Computed values

Mg8Zn7SnSi16As32 (No. 82) by r2SCANh -> calculated band gap 0.3 eV
bridgmanite (MgSiO3) by DD-r2SCANH -> calculated band gap 10.0 eV [lab value: MgSiO3 (enstatite, Pbca): band gap 8.8 eV (300 K, normal-incidence specular reflectance)]
SrHf4N6 (No. 63) by HSE06 -> calculated band gap 1.4 eV
Bi7NbSi8O28 (P1) by HSEsol -> calculated band gap 1.8 eV
LiCl (P63mc) by r2SCAN -> calculated band gap 6.7 eV [lab value: LiCl (rock salt, Fm-3m): band gap 9.4 eV (mostly low-temperature values)]
BiGa17O18(AsO4)6 (No. 1) by r2SCANh -> calculated band gap 3.1 eV
cubic BaNbO3 by HSE06 -> calculated band gap 0.0 eV
Rb16Hg7TiF32 (No. 123) by r2SCAN0 -> calculated band gap 2.3 eV
Ba5Cr5O14 (No. 164) by HSE06 -> calculated band gap 0.3 eV
Sc3TaO7 (Amm2) by r2SCAN -> calculated band gap 4.1 eV
Zn4SeS3 (No. 121) by r2SCAN+rVV10 -> calculated band gap 2.5 eV
Nb2PtAl3 (No. 194) by r2SCAN -> calculated band gap 0.0 eV